P at the symmetric Σ5 (310)[001] tilt GB in W (bcc), interstitial site, solute coverage 6.3 atoms/nm²
functional: PBEsol + Landauer transport
remark: the same calculation in r2SCAN missed its lab check on pure metals' clean boundaries; the solute changed the boundary's structure; may not be converged
segregation-induced change in GB specific resistance: 0.41 fΩ m²
AR: 1.44 fΩ m²
R̄: 57.7 %
conductance per area from the Landauer formula: 0.4017 ×10¹⁵ S/m²